First-principles data

AuPd$_4$Ba$_2$Ge$_3$ (space group P$\bar{4}$m2, tetragonal), Zn on the Au site, 1 out of 4
functional: PET-MAD-S 1.6 (machine-learned potential)
ΔE$_{sub}$: -0.48 eV

CuPt$_6$Sb (space group Fm$\bar{3}$m, cubic), In on the Sb site, 1 out of 4
functional: PET-MAD-S 1.6 (machine-learned potential)
ΔE$_{sub}$: -0.96 eV

HfTaV2Ge2 (space group P4mm), Sc substituting for Hf, 1 in 4
functional: HSE06
ΔE$_{sub}$: 0.00 eV

Hf5Si3 (space group P63/mcm), Ru substituting for Si, 1 in 12
functional: PET-OMat-S (machine-learned potential)
ΔE$_{sub}$: 1.15 eV

Pd$_6$SrSb$_4$ (space group P$\bar{6}$m2, hexagonal), Y on the Sr site, 1 out of 6
functional: PET-OMat-S (machine-learned potential)
ΔE$_{sub}$: -0.07 eV

Ag$_3$PSe$_4$ (space group I$\bar{4}$2m, tetragonal), Au on the Ag site (site 1 of 2), 1 out of 12
functional: r2SCAN
ΔE$_{sub}$: 0.61 eV

ZnCd$_2$SeTe$_2$ (space group Cm, monoclinic), As on the Se site, 1 out of 6
functional: r2SCAN+D3(BJ)+SOC
remark: doubtful: it includes the strain energy of another functional's geometry
ΔE$_{sub}$: 1.85 eV

In$_2$Ni$_4$Sr (space group I4/mcm, tetragonal), Al on the In site, 1 out of 8
functional: PBEsol
ΔE$_{sub}$: -0.70 eV

TaHfK$_2$O$_6$ (space group Fm$\bar{3}$m, cubic), Ca on the K site, 1 out of 8
functional: AM05
remark: doubtful: it includes the strain energy of another functional's geometry
ΔE$_{sub}$: -4.09 eV

Mg2SiO4 (space group Cmc21), Cr substituting for Mg (4-fold site), 1 in 12
functional: r2SCAN+rVV10
remark: doubtful: it includes the strain energy of another functional's geometry
ΔE$_{sub}$: 2.69 eV

Cu$_4$CaSi$_3$ (space group P4/mmm, tetragonal), Sb on the Si site (5-fold site), 1 out of 12
functional: SevenNet-0 (machine-learned potential)
ΔE$_{sub}$: 0.23 eV

Nb3Bi (space group Pm-3n), Sn substituting for Bi, 1 in 8
functional: r2SCAN
ΔE$_{sub}$: -0.83 eV

Sr3CoRuO6 (space group R-3c), Fe substituting for Ru, 1 in 4
functional: r2SCAN+rVV10
ΔE$_{sub}$: -0.90 eV

AlIn$_3$AsSb$_3$ (space group P3m1, trigonal), S on the As site, 1 out of 4
functional: AM05
remark: doubtful: it includes the strain energy of another functional's geometry
ΔE$_{sub}$: 0.02 eV

B2 InPd, Mn on the In site, 1 out of 16
functional: PBEsol
remark: doubtful
ΔE$_{sub}$: 0.74 eV

Ni$_5$TiSi (space group P4/mmm, tetragonal), Ag on the Ni site (12-fold site), 1 out of 20
functional: LDA
remark: doubtful: it includes the strain energy of another functional's geometry
ΔE$_{sub}$: 1.68 eV